crystal & space group & functional & result \\
\hline
Se4O9 & R-3 & rVV10 & lowest optical phonon at the zone centre (negative if imaginary) 49.72 cm⁻¹ \\
PtNO2F6 & Cmmm & vdW-DF2 & net moment 0.10 μB per atom \\